Relaxed structures from a DFT study of Be on Ga's site at the As core of the perfect 60° dislocation in GaAs (F-43m)

They can include metastable forms and reference structures, such as a clean host or a free molecule. Learned potentials proposed many of the starting structures, and made any amorphous part.

The host after the guest has left (288 As and 288 Ga atoms), relaxed in r2SCAN:
576
Lattice="18.9511 -19.7375 -0.8986 22.6495 19.7375 0.508 0 0 16.0337" pbc="T T T"
As 24.83 -0.43 -0.213
As 23.021 -3.705 0.027
Ga 18.354 -2.878 0.025
Ga 25.326 -2.867 0.028
Ga 23.184 -6.168 0.15
As 16.115 -3.75 0.103
As 20.651 -16.857 0.198
Ga 23.032 -16.023 0.193
As 23.193 -13.555 0.231
Ga 25.556 -12.761 0.25
As 25.609 -10.27 0.234
Ga 20.931 -9.449 0.222
As 20.878 -6.988 0.169
As 27.96 -6.916 0.216
Ga 16.274 -6.194 0.229
As 30.338 -3.431 0.196
Ga 16.128 -16.036 0.259
As 16.281 -13.583 0.319
Ga 18.584 -12.737 0.259
As 18.627 -10.281 0.263
Ga 27.954 -9.434 0.28
Ga 30.301 -5.988 0.28
Ga 11.654 -3.128 0.332
Ga 14.08 -9.499 0.385
As 14.027 -7.082 0.389
As 11.788 -10.288 0.498
Ga 32.877 -2.735 0.494
Ga 9.476 -6.374 0.598
As 7.162 -7.051 0.706
As 9.454 -3.987 0.71
As 40.43 -0.435 0.652
As 33.502 -0.315 0.734
Ga 35.913 0.449 0.686
As 36.465 2.87 0.83
Ga 5.179 -2.851 0.858
As 5.751 -0.429 1.044
Ga 1.204 0.444 1.029
Ga 32.142 3.972 1.003
Ga 34.448 7.045 0.952
Ga 8.18 0.392 1.084
As 8.839 2.789 1.138
As 29.907 3.112 1.141
As 32.135 6.36 1.053
Ga 27.566 7.077 1.236
As 27.524 9.496 1.25
Ga 29.816 10.279 1.153
Ga 11.371 3.508 1.327
As 11.319 6.037 1.277
Ga 13.664 6.938 1.344
As 13.662 9.456 1.286
Ga 22.979 10.287 1.348
Ga 25.336 13.594 1.33
Ga 25.451 3.747 1.416
As 18.415 6.163 1.418
As 25.318 6.191 1.353
Ga 20.72 6.991 1.409
As 20.675 9.451 1.378
Ga 16.007 10.28 1.355
As 23.031 12.743 1.374
As 16.066 12.767 1.357
Ga 18.426 13.562 1.395
As 25.508 16.048 1.407
As 16.273 2.85 1.493
As 23.218 2.864 1.514
Ga 18.575 3.699 1.509
As 18.622 16.025 1.454
Ga 20.997 16.867 1.456
As 14.478 -0.514 1.658
Ga 16.714 0.405 1.711
As 21.386 -0.437 1.784
As 28.277 -0.354 1.784
Ga 23.637 0.427 1.754
As 19.533 -3.716 2.047
Ga 21.807 -2.879 2.006
As 26.608 -3.653 2.076
Ga 14.941 -2.935 2.081
Ga 28.952 -2.767 2.13
Ga 30.272 0.908 2.069
As 17.205 -16.883 2.249
Ga 19.541 -16.018 2.209
Ga 22.043 -12.729 2.235
As 22.096 -10.263 2.229
Ga 24.426 -9.448 2.229
As 17.428 -7.01 2.233
As 24.392 -6.972 2.17
Ga 19.707 -6.171 2.169
Ga 26.719 -6.133 2.197
As 19.714 -13.559 2.255
Ga 15.189 -12.736 2.34
As 29.12 -10.305 2.308
Ga 17.489 -9.457 2.275
As 31.477 -6.881 2.315
As 15.209 -10.305 2.373
Ga 12.873 -6.259 2.392
As 12.748 -3.837 2.371
Ga 10.644 -9.517 2.525
Ga 33.855 -6.117 2.457
As 34.014 -3.633 2.505
As 10.616 -7.117 2.579
Ga 36.45 -2.859 2.563
Ga 6.08 -6.205 2.737
As 36.967 -0.429 2.678
Ga 39.349 0.423 2.661
As 6.168 -3.772 2.835
Ga 8.473 -3.095 2.767
Ga 32.575 0.734 2.783
Ga 35.468 3.792 2.855
As 35.544 6.214 2.935
As 9.101 -0.734 3.042
As 2.28 -0.411 3.024
Ga 4.666 0.439 3.045
As 33.177 3.089 2.976
As 5.212 2.87 3.095
Ga 7.656 3.64 3.141
Ga 31.002 7.119 3.081
As 30.969 9.52 3.135
Ga 28.766 3.908 3.163
As 7.762 6.128 3.166
As 28.723 6.315 3.223
Ga 10.138 6.908 3.26
As 24.117 9.461 3.345
Ga 12.49 10.327 3.27
Ga 26.398 10.31 3.271
As 26.43 12.746 3.316
As 12.685 2.726 3.357
As 26.603 2.917 3.427
As 14.888 6.135 3.372
As 21.889 6.165 3.418
Ga 17.215 6.976 3.409
Ga 24.167 7.012 3.362
As 17.184 9.452 3.368
Ga 19.513 10.27 3.382
As 19.573 12.734 3.396
Ga 21.903 13.568 3.388
As 22.098 16.025 3.449
Ga 24.433 16.894 3.424
Ga 13.191 0.264 3.538
As 19.776 2.863 3.54
Ga 15.007 3.652 3.454
Ga 22.048 3.709 3.503
Ga 20.175 0.417 3.742
Ga 27.051 0.503 3.738
As 17.916 -0.44 3.76
As 24.833 -0.429 3.801
As 23.024 -3.705 4.039
Ga 18.343 -2.878 4.025
Ga 25.329 -2.866 4.039
As 16.103 -3.745 4.109
As 20.648 -16.857 4.203
Ga 23.027 -16.018 4.201
As 23.192 -13.552 4.238
As 25.609 -10.266 4.244
Ga 20.933 -9.45 4.233
As 20.88 -6.99 4.181
As 27.96 -6.915 4.227
Ga 16.271 -6.189 4.234
Ga 23.186 -6.169 4.161
As 30.339 -3.431 4.205
Ga 16.13 -16.038 4.268
As 16.283 -13.585 4.329
Ga 25.554 -12.755 4.264
Ga 18.585 -12.738 4.268
As 18.628 -10.282 4.274
Ga 27.955 -9.433 4.294
Ga 30.302 -5.987 4.289
Ga 14.073 -9.478 4.383
As 14.014 -7.054 4.381
Ga 11.652 -3.025 4.41
As 11.158 -0.649 4.392
As 11.788 -10.284 4.508
Ga 32.877 -2.735 4.503
Ga 9.477 -6.368 4.613
As 7.164 -7.047 4.719
As 9.474 -3.985 4.733
As 40.42 -0.436 4.653
As 33.504 -0.315 4.743
Ga 35.915 0.448 4.695
As 36.466 2.87 4.839
Ga 5.171 -2.855 4.864
As 5.719 -0.439 5.048
Ga 8.155 0.33 5.021
Ga 1.187 0.446 5.026
Ga 32.144 3.973 5.012
Ga 34.45 7.047 4.96
As 8.829 2.748 5.139
As 29.908 3.113 5.15
As 32.136 6.362 5.062
Ga 27.567 7.079 5.245
Ga 29.818 10.283 5.162
Ga 11.36 3.461 5.311
As 11.318 6.011 5.28
As 13.659 9.45 5.295
As 27.526 9.498 5.259
Ga 25.333 13.591 5.337
Ga 25.45 3.747 5.425
As 18.411 6.159 5.427
As 25.318 6.191 5.362
Ga 13.655 6.929 5.352
Ga 20.716 6.987 5.417
As 20.672 9.448 5.386
Ga 16.004 10.276 5.364
Ga 22.976 10.285 5.356
As 23.029 12.74 5.381
As 16.063 12.764 5.365
Ga 18.423 13.56 5.403
As 25.503 16.043 5.411
As 16.262 2.842 5.501
As 23.216 2.864 5.524
Ga 18.564 3.694 5.518
As 18.618 16.023 5.46
Ga 20.992 16.865 5.461
As 14.465 -0.525 5.641
Ga 16.696 0.396 5.719
As 21.369 -0.436 5.788
As 28.281 -0.353 5.793
Ga 23.625 0.425 5.76
Ga 21.799 -2.878 6.012
As 19.523 -3.713 6.052
As 26.61 -3.653 6.086
Ga 14.937 -2.926 6.1
Ga 28.954 -2.766 6.14
Ga 30.275 0.91 6.08
Ga 19.542 -16.021 6.218
Ga 22.044 -12.731 6.246
As 22.098 -10.265 6.239
Ga 24.427 -9.449 6.24
As 17.422 -7.007 6.24
As 24.393 -6.973 6.18
Ga 19.701 -6.168 6.176
Ga 26.72 -6.132 6.207
As 17.207 -16.887 6.256
As 19.715 -13.562 6.264
Ga 15.187 -12.729 6.344
As 29.12 -10.317 6.316
Ga 17.487 -9.454 6.282
As 31.477 -6.884 6.324
As 15.204 -10.294 6.372
Ga 12.874 -6.267 6.405
As 12.754 -3.854 6.394
Ga 10.642 -9.517 6.536
Ga 33.854 -6.119 6.465
As 34.014 -3.635 6.513
As 10.615 -7.119 6.592
Ga 36.45 -2.86 6.572
Ga 6.074 -6.205 6.748
As 36.971 -0.431 6.686
Ga 39.354 0.419 6.671
As 6.156 -3.775 6.842
Ga 8.459 -3.092 6.778
Ga 32.578 0.735 6.792
Ga 35.469 3.793 6.864
As 35.544 6.216 6.944
As 2.245 -0.415 7.02
Ga 4.613 0.444 7.028
As 33.178 3.09 6.984
As 9.035 -0.724 7.053
As 5.203 2.866 7.097
Ga 7.654 3.623 7.139
Ga 31.001 7.119 7.09
As 30.968 9.52 7.144
Ga 28.765 3.908 7.171
As 7.761 6.116 7.168
As 28.723 6.314 7.231
Ga 10.14 6.889 7.264
Ga 12.488 10.322 7.278
Ga 26.396 10.308 7.279
As 26.425 12.743 7.325
As 12.671 2.707 7.357
As 26.603 2.917 7.435
As 14.88 6.125 7.38
As 21.886 6.163 7.426
Ga 17.208 6.969 7.418
Ga 24.164 7.01 7.37
As 17.18 9.446 7.376
As 24.115 9.458 7.353
Ga 19.509 10.266 7.39
As 19.569 12.731 7.404
Ga 21.898 13.564 7.395
Ga 24.423 16.889 7.427
Ga 13.15 0.24 7.526
As 19.77 2.861 7.548
Ga 14.991 3.639 7.462
Ga 22.043 3.707 7.512
As 22.089 16.022 7.455
Ga 27.049 0.502 7.743
As 17.898 -0.44 7.774
As 24.83 -0.429 7.805
Ga 20.16 0.415 7.752
As 23.019 -3.705 8.045
Ga 18.337 -2.876 8.035
Ga 25.325 -2.866 8.045
As 16.099 -3.744 8.124
As 20.648 -16.86 8.214
Ga 23.029 -16.026 8.209
As 23.194 -13.558 8.248
Ga 20.932 -9.449 8.24
As 20.878 -6.988 8.186
As 27.961 -6.918 8.234
Ga 16.267 -6.187 8.245
Ga 23.184 -6.168 8.168
As 30.34 -3.432 8.214
Ga 16.131 -16.041 8.273
As 16.284 -13.588 8.329
Ga 25.558 -12.766 8.269
Ga 18.585 -12.739 8.276
As 18.628 -10.281 8.28
As 25.61 -10.273 8.253
Ga 27.956 -9.439 8.299
Ga 30.302 -5.989 8.297
Ga 14.073 -9.483 8.391
As 14.015 -7.061 8.392
Ga 11.631 -3.022 8.413
As 11.106 -0.651 8.396
As 11.787 -10.284 8.519
Ga 32.879 -2.736 8.512
Ga 9.472 -6.364 8.623
As 7.16 -7.05 8.727
As 9.457 -3.985 8.745
As 40.422 -0.438 8.667
Ga 35.918 0.447 8.704
As 33.507 -0.315 8.751
As 36.467 2.869 8.847
Ga 5.151 -2.862 8.869
As 5.629 -0.438 9.03
Ga 8.025 0.298 9.013
Ga 1.191 0.443 9.042
Ga 32.143 3.973 9.02
Ga 34.449 7.048 8.97
As 8.8 2.714 9.136
As 32.136 6.361 9.07
As 29.908 3.112 9.157
Ga 29.815 10.282 9.171
Ga 11.34 3.421 9.318
As 11.315 5.986 9.289
Ga 27.565 7.078 9.253
As 13.656 9.444 9.302
As 27.524 9.497 9.267
Ga 25.326 13.587 9.345
Ga 25.449 3.746 9.433
As 18.406 6.153 9.435
As 25.317 6.19 9.37
Ga 13.648 6.919 9.36
Ga 20.712 6.983 9.426
As 20.669 9.444 9.394
Ga 16.001 10.272 9.371
Ga 22.973 10.281 9.364
As 23.023 12.737 9.389
As 16.062 12.761 9.373
Ga 18.422 13.558 9.411
As 25.488 16.037 9.417
As 16.251 2.834 9.509
As 23.215 2.863 9.531
Ga 18.554 3.687 9.527
As 18.618 16.022 9.469
Ga 20.992 16.863 9.471
As 14.413 -0.527 9.688
Ga 16.656 0.384 9.732
As 21.372 -0.437 9.791
As 28.278 -0.354 9.8
Ga 23.627 0.425 9.765
Ga 21.798 -2.878 10.02
As 19.523 -3.712 10.059
As 26.608 -3.654 10.092
Ga 14.928 -2.919 10.113
Ga 28.952 -2.767 10.147
Ga 30.274 0.907 10.084
Ga 19.543 -16.023 10.228
As 22.096 -10.266 10.246
Ga 24.426 -9.451 10.246
As 17.424 -7.006 10.247
As 24.392 -6.974 10.187
Ga 19.702 -6.167 10.182
Ga 26.718 -6.134 10.213
As 17.206 -16.884 10.266
As 19.714 -13.563 10.272
Ga 15.191 -12.742 10.347
Ga 22.044 -12.733 10.253
As 29.121 -10.32 10.323
Ga 17.488 -9.455 10.29
As 31.477 -6.885 10.332
As 15.212 -10.312 10.369
Ga 12.866 -6.273 10.41
As 12.746 -3.861 10.392
Ga 10.639 -9.515 10.547
Ga 33.854 -6.12 10.473
As 34.015 -3.635 10.522
As 10.606 -7.117 10.605
Ga 36.452 -2.86 10.582
As 36.973 -0.43 10.697
Ga 39.357 0.421 10.685
Ga 6.071 -6.202 10.753
As 6.156 -3.775 10.843
Ga 8.444 -3.032 10.772
Ga 32.577 0.733 10.798
Ga 35.469 3.79 10.871
As 9.059 -0.688 10.968
As 2.253 -0.416 11.043
As 33.177 3.088 10.992
As 35.545 6.212 10.95
Ga 4.625 0.437 11.061
As 5.204 2.86 11.109
Ga 7.659 3.611 11.138
Ga 31 7.117 11.098
Ga 28.765 3.906 11.179
As 7.762 6.107 11.179
As 28.721 6.313 11.239
As 30.966 9.518 11.153
Ga 10.139 6.886 11.264
Ga 12.488 10.321 11.285
Ga 26.394 10.308 11.287
As 26.423 12.742 11.331
As 12.668 2.669 11.377
As 26.602 2.916 11.442
As 14.878 6.12 11.386
As 21.886 6.163 11.434
Ga 17.206 6.968 11.425
Ga 24.164 7.01 11.378
As 17.179 9.445 11.384
As 24.113 9.458 11.361
Ga 19.508 10.265 11.398
As 19.569 12.731 11.412
Ga 21.898 13.564 11.404
Ga 24.422 16.888 11.438
Ga 14.98 3.631 11.47
Ga 22.043 3.707 11.519
As 22.089 16.022 11.466
As 19.771 2.861 11.555
Ga 13.193 0.2 11.679
As 17.909 -0.44 11.772
As 24.829 -0.43 11.812
Ga 20.168 0.415 11.754
Ga 27.048 0.501 11.751
Ga 18.339 -2.875 12.042
As 16.098 -3.739 12.131
As 23.019 -3.705 12.052
Ga 25.325 -2.867 12.052
As 20.65 -16.859 12.225
Ga 23.03 -16.026 12.218
Ga 20.931 -9.449 12.248
As 20.877 -6.988 12.194
As 27.96 -6.918 12.241
Ga 23.183 -6.169 12.175
As 30.339 -3.432 12.221
Ga 16.13 -16.037 12.285
As 16.282 -13.584 12.343
As 23.193 -13.557 12.256
Ga 25.557 -12.765 12.274
Ga 18.584 -12.739 12.284
As 18.627 -10.282 12.289
As 25.61 -10.273 12.26
Ga 27.955 -9.437 12.304
Ga 16.27 -6.185 12.251
Ga 30.301 -5.989 12.304
Ga 14.083 -9.514 12.385
As 14.033 -7.101 12.37
Ga 11.657 -3.089 12.441
As 11.788 -10.291 12.524
Ga 32.878 -2.735 12.52
As 11.119 -0.718 12.531
Ga 9.463 -6.354 12.635
As 7.156 -7.052 12.734
As 9.442 -3.969 12.738
As 40.429 -0.436 12.681
Ga 35.917 0.448 12.712
As 33.506 -0.315 12.759
Ga 5.157 -2.857 12.866
As 36.466 2.87 12.856
Ga 8.136 0.289 12.987
Ga 32.142 3.97 13.028
Ga 34.447 7.042 12.976
As 5.697 -0.444 13.051
Ga 1.201 0.442 13.062
As 32.134 6.358 13.078
As 8.821 2.721 13.15
As 29.906 3.111 13.165
Ga 29.814 10.28 13.178
Ga 11.341 3.449 13.306
As 11.319 6.002 13.297
Ga 27.565 7.076 13.261
As 13.659 9.448 13.31
As 27.522 9.495 13.275
Ga 25.45 3.746 13.441
As 18.412 6.161 13.442
As 25.317 6.19 13.378
Ga 13.655 6.927 13.364
Ga 20.717 6.989 13.433
As 20.672 9.449 13.402
Ga 16.004 10.275 13.379
Ga 22.975 10.284 13.372
As 23.026 12.74 13.398
As 16.064 12.763 13.382
Ga 18.425 13.56 13.421
Ga 25.329 13.589 13.352
As 25.493 16.04 13.426
As 16.266 2.839 13.512
As 23.216 2.863 13.538
Ga 18.563 3.697 13.533
As 18.621 16.024 13.48
Ga 20.996 16.865 13.483
As 14.506 -0.493 13.767
As 21.373 -0.436 13.8
As 28.277 -0.355 13.808
Ga 16.737 0.393 13.758
Ga 23.628 0.425 13.773
Ga 21.8 -2.878 14.028
As 19.524 -3.712 14.066
As 26.608 -3.653 14.1
Ga 14.94 -2.919 14.129
Ga 30.273 0.907 14.093
Ga 19.542 -16.02 14.237
As 24.392 -6.974 14.194
Ga 19.702 -6.167 14.191
Ga 26.718 -6.134 14.221
Ga 28.952 -2.768 14.154
As 17.206 -16.883 14.276
As 19.714 -13.561 14.281
Ga 22.044 -12.731 14.261
As 22.096 -10.265 14.254
As 29.12 -10.312 14.33
Ga 17.486 -9.456 14.298
Ga 24.426 -9.45 14.253
As 17.423 -7.008 14.255
As 31.477 -6.882 14.34
Ga 15.188 -12.733 14.362
As 15.205 -10.3 14.39
Ga 12.911 -6.366 14.401
As 12.808 -3.979 14.376
Ga 10.637 -9.524 14.55
Ga 33.855 -6.118 14.482
As 34.015 -3.633 14.531
As 10.618 -7.127 14.6
Ga 36.452 -2.859 14.59
As 36.971 -0.429 14.706
Ga 39.354 0.422 14.693
Ga 6.067 -6.215 14.761
Ga 8.424 -3.1 14.786
Ga 32.575 0.734 14.807
As 6.13 -3.784 14.853
Ga 35.468 3.792 14.88
As 33.177 3.088 15.001
As 35.544 6.213 14.96
As 8.918 -0.699 15.096
As 2.284 -0.414 15.057
Ga 4.671 0.435 15.069
As 5.213 2.866 15.119
Ga 7.659 3.621 15.139
Ga 30.999 7.113 15.106
As 11.313 -1.001 15.241
Ga 28.764 3.905 15.188
As 7.763 6.114 15.186
As 28.72 6.311 15.248
As 30.964 9.513 15.159
Ga 10.138 6.898 15.27
Ga 12.49 10.324 15.292
Ga 26.394 10.306 15.296
As 26.42 12.74 15.341
As 12.677 2.778 15.403
As 14.891 6.142 15.395
As 21.888 6.165 15.442
Ga 17.219 6.98 15.434
Ga 24.166 7.011 15.387
As 17.185 9.454 15.393
As 24.114 9.458 15.369
Ga 19.514 10.271 15.407
As 19.574 12.735 15.422
Ga 21.904 13.568 15.413
As 26.601 2.916 15.451
Ga 15.025 3.662 15.479
Ga 22.048 3.71 15.527
As 22.099 16.025 15.477
Ga 24.435 16.892 15.451
As 19.777 2.864 15.562
Ga 13.238 0.388 15.694
As 17.944 -0.441 15.8
Ga 20.193 0.42 15.777
Ga 27.048 0.501 15.76
